DFT results

Compound	Theory	Stark-effect gap shift ΔE_g [meV]	Capacitance-equivalent oxide thickness [nm]
H|Si1Ge1|H at −2.8% strain with 12×10¹² electrons per cm²	LDA (charged gate)	-58	1.63
H|Si2Ge1|H at +0.4% strain with 12×10¹² electrons per cm²	LDA (charged gate)	-83	1.68